Simulation summary

RPBE//r2SCAN+rVV10 predicts that the reaction O-H* + Ni(EtCp)2 → O-Ni(EtCp)* + EtCpH (first ligand exchange) on α-cristobalite SiO2(101) with 4.9 single silanols per nm² (1.63 nm² cell) (remark: not checked against measurements) has a ΔE_ads before reaction (negative if bound) of 0.35 eV, a reaction energy ΔE, separated reactants → separated products of 0.36 eV, an energy of reaction from isolated reactants to isolated products, at the best site identified of 0.70 eV, a ΔE_rxn from the separated reactants to the adsorbed products, prior to desorption of 1.26 eV and a desorption energy E_des (gaseous product) of -0.90 eV.

r2SCAN+rVV10 predicts that the reaction H2O(g) → OH* + H* (dissociative adsorption) at facing atoms of two dimer rows (bare Si and bare Si) on clean Si(001)-2×1 (2.36 nm² cell) (remark: not checked against measurements) has a pre-reaction adsorption energy (negative = energetically favorable) of -0.95 eV.

rev-vdW-DF2//r2SCAN+rVV10 predicts that the reaction Ge-H* + WF6 → Ge-WF5* + HF (ligand exchange on a hydrogen-ended surface) on Ge(111), with one H on each top Ge atom (1.25 nm² cell) (remark: not checked against measurements) has a ΔE_ads before reaction (negative if bound) of -0.24 eV, a reaction energy ΔE, separated reactants → separated products of 0.89 eV, a ΔE_rxn from the separated reactants to the adsorbed products, prior to desorption of 0.84 eV and a desorption energy E_des (gaseous product) of 0.05 eV.